DFT results

Compound, System, Method, Remark, Result
"O_i near the SiO2/Si0.75Ge0.25(110) interface, Si0.75Ge0.25 coherently strained to Si", "9.2 Å into the Si0.75Ge0.25 from interface 2, bonded to 2 Si at charge 0", HISS, one site in one model; shallow levels aren't counted, defect charge q stable over the whole Si0.75Ge0.25 bandgap 0.00 e
"SiH3N(CH3)2(ads) → SiH2N(CH3)2(ads) + H(ads) on Si-terminated tetragonal MoSi2(112), (CH3)3CN-precovered at 2.4 nm⁻²", 1.65 nm² of surface per periodic cell, RPBE//rev-vdW-DF2, "the reactant is unbound in this method, so this means little", energy barrier for the surface reaction from the adsorbed initial state 1.88 eV
fourth transition state in the aqueous cleavage of the Si-N bond of Si(NH2)2(OH)-NH2 (a cluster model of silicon nitride) by HF with H3PO4, "3 further explicit waters, etchant at 1 mol/L, its parts already together, associative path; at this point: Si-O forms", ωB97M-V/SMD//B3LYP-D4, -, WBI(Si–N_leaving) 0.56; IAO charge on the central Si atom 1.89 e; IAO charge on the leaving N -0.80 e; bond order (Wiberg) of the nascent Si–O bond 0.03
low-density non-crystalline InGaZnO4 (mass density 5.24 g/cm³), "In atom (neighbours O at 2.07, 2.11, 2.12, 2.15 and 2.17 Å; nearest metal In at 3.24 Å; 4.57 Å from the defect) at an O vacancy holding one H (charge 0; as H on metal; the missing O was bonded to 2 In, 1 Ga and 1 Zn; nearest metals Zn at 1.7 Å, Ga at 1.9 Å, In at 2.3 Å, In at 2.6 Å and In at 3.9 Å)", r2SCAN, a learned potential made the glass; this form is never the stable one in HSE06, s-projected atomic spin population (PAW sphere) 0.003 electrons; p-orbital spin population in the atom's PAW sphere 0.001 electrons; nd↑ − nd↓ in the atom's PAW sphere 0.001 electrons